{"formula": "a-SiO₂ with an OH site density of 4.1 sites/nm²", "case": "reaction [CH3O3S]* + MoCl5 → Cl* + [CH3O3S]MoCl4 at a full inhibitor layer of methanesulfonic acid (bound by MeSO3H + OH* → CH3SO3* + H2O; 3.4 per nm²), A = 1.45 nm², P = 10 Pa", "xc": "transition-state theory on r2SCAN+rVV10", "remark": "not checked against measurements; a structure isn't fully relaxed; from a constrained structure, not a true saddle; one patch of a glass that a learned potential made; the slab has a lower form; with estimated vibrations", "base-10 logarithm of the per-site net rate in s⁻¹ at 250 °C, assuming no competing reactions": -5.1, "base-10 logarithm of the per-site net rate in s⁻¹ at 400 °C, assuming no competing reactions": -4.1, "base-10 logarithm of the per-site net rate in s⁻¹ at 550 °C, assuming no competing reactions": -3.4}
{"formula": "H-covered Si₀.₅Ge₀.₅(100)-(2×1) in which both atoms of every dimer carry one H each", "case": "reaction Si-H* + SiH3Me → Si-SiH2Me* + H2 (SiH3Me = methylsilane), A = 1.22 nm², P = 10 Pa", "xc": "transition-state theory on ωB97M-V//r2SCAN+rVV10", "remark": "r2SCAN+rVV10 missed its lab check on sticking probabilities; one random arrangement of the alloy; other bonds change too; with estimated vibrations", "base-10 logarithm of the per-site net rate in s⁻¹ at 150 °C, assuming no competing reactions": -25.7, "base-10 logarithm of the per-site net rate in s⁻¹ at 250 °C, assuming no competing reactions": -20.6, "base-10 logarithm of the per-site net rate in s⁻¹ at 350 °C, assuming no competing reactions": -17.1, "base-10 logarithm of the per-site net rate in s⁻¹ at 450 °C, assuming no competing reactions": -14.5}
{"formula": "clean tungsten (110) surface", "case": "reaction SiMe3(NHSiMe3) → C6H18NSi2* + H* (by C-H scission; SiMe3(NHSiMe3) = hexamethyldisilazane), A = 1.13 nm², P = 10 Pa", "xc": "transition-state theory on r2SCAN+rVV10", "remark": "this method missed its lab check on sticking probabilities; assumes that the H is carried off", "base-10 logarithm of the per-site net rate in s⁻¹ at 150 °C, assuming no competing reactions": 4.3, "base-10 logarithm of the per-site net rate in s⁻¹ at 250 °C, assuming no competing reactions": 4.2, "base-10 logarithm of the per-site net rate in s⁻¹ at 350 °C, assuming no competing reactions": 3.9, "base-10 logarithm of the per-site net rate in s⁻¹ at 450 °C, assuming no competing reactions": 3.2}
{"formula": "amorphous Al2O3 with 7.2 OH per nm²", "case": "reaction [C8H17S]* + Mo(CO)6 → [C8H17S]Mo(CO)5* + CO at a full inhibitor layer of 1-octanethiol (bound by OctSH + OH* → C8H17S* + H2O; 4.5 per nm²), 1.11 nm² cell, gas at 10 Pa", "xc": "transition-state theory on rev-vdW-DF2//r2SCAN+rVV10", "remark": "not checked against measurements; a higher saddle may lie on the way; an unconfirmed saddle; one patch of a glass that a learned potential made; the separated products may be too high; the slab has a lower form; with estimated vibrations", "base-10 logarithm of the per-site net rate in s⁻¹ at 150 °C, assuming no competing reactions": -30.2, "base-10 logarithm of the per-site net rate in s⁻¹ at 250 °C, assuming no competing reactions": -24.4, "base-10 logarithm of the per-site net rate in s⁻¹ at 350 °C, assuming no competing reactions": -20.4}
{"formula": "amorphous Si₃N₄ functionalized with fluorine at 4.3 atoms/nm² and NH at 4.3 groups/nm²", "case": "reaction RuO4 → RuO4* (in which the surface's N-Si bond parts), A = 1.16 nm², P = 10 Pa", "xc": "transition-state theory on HSE06-D3(BJ)//r2SCAN+rVV10", "remark": "r2SCAN+rVV10 missed its lab check on sticking probabilities; its edge-sharing tetrahedra may be unusually reactive; its electronic state is in doubt; one patch of a glass that a learned potential made; the product can fall back, so it assumes a further step that takes 1 s; the slab has a lower form; with estimated vibrations", "base-10 logarithm of the per-site net rate in s⁻¹ at 150 °C, assuming no competing reactions": -11.2, "base-10 logarithm of the per-site net rate in s⁻¹ at 250 °C, assuming no competing reactions": -9.1, "base-10 logarithm of the per-site net rate in s⁻¹ at 350 °C, assuming no competing reactions": -8.4, "base-10 logarithm of the per-site net rate in s⁻¹ at 450 °C, assuming no competing reactions": -9.0}
{"formula": "clean copper (111) surface", "case": "reaction Hf(NMe2)4 → C8H23HfN4* + H* (by C-H scission; Hf(NMe2)4 = tetrakis(dimethylamido)hafnium) at a full inhibitor layer of iodoethane (bound by EtI → C2H5* + I*; 2.7 per nm²), A = 1.48 nm², P = 10 Pa", "xc": "transition-state theory on rev-vdW-DF2//r2SCAN+rVV10", "remark": "not checked against measurements; a product has no bond to the surface, and might desorb; assumes that the H is carried off; the inhibitors move aside, over an unknown barrier; with estimated vibrations", "base-10 logarithm of the per-site net rate in s⁻¹ at 150 °C, assuming no competing reactions": -9.6, "base-10 logarithm of the per-site net rate in s⁻¹ at 250 °C, assuming no competing reactions": -8.8, "base-10 logarithm of the per-site net rate in s⁻¹ at 350 °C, assuming no competing reactions": -8.3}
{"formula": "clean ruthenium (0001) surface", "case": "reaction MoO2Cl2 → MoO2Cl* + Cl* at a full inhibitor layer of ethanol (bound by EtOH → C2H5O* + ½ H2; 5.7 per nm²), A = 1.57 nm², P = 10 Pa", "xc": "transition-state theory on r2SCAN+rVV10", "remark": "not checked against measurements; from a constrained structure, not a true saddle; the adsorbed precursor is ionized, so this holds only at about one per cell; the inhibitors move aside, over an unknown barrier; the top may be a constrained point on the way into the layer; with estimated vibrations", "base-10 logarithm of the per-site net rate in s⁻¹ at 250 °C, assuming no competing reactions": -0.6, "base-10 logarithm of the per-site net rate in s⁻¹ at 400 °C, assuming no competing reactions": -0.6, "base-10 logarithm of the per-site net rate in s⁻¹ at 550 °C, assuming no competing reactions": -0.6}
{"formula": "bare TiN(100) surface", "case": "reaction Ru(dmbd)(CO)3 → RuC9H10O3* (in which its C bonds to the surface's N; Ru(dmbd)(CO)3 = tricarbonyl(2,3-dimethylbutadiene)ruthenium), A = 1.16 nm², P = 10 Pa", "xc": "transition-state theory on rev-vdW-DF2//r2SCAN+rVV10", "remark": "this method missed its lab check on sticking probabilities; the product can fall back, so it assumes a further step that takes 1 s", "base-10 logarithm of the per-site net rate in s⁻¹ at 150 °C, assuming no competing reactions": -4.5, "base-10 logarithm of the per-site net rate in s⁻¹ at 250 °C, assuming no competing reactions": -6.7, "base-10 logarithm of the per-site net rate in s⁻¹ at 350 °C, assuming no competing reactions": -8.3, "base-10 logarithm of the per-site net rate in s⁻¹ at 450 °C, assuming no competing reactions": -9.4}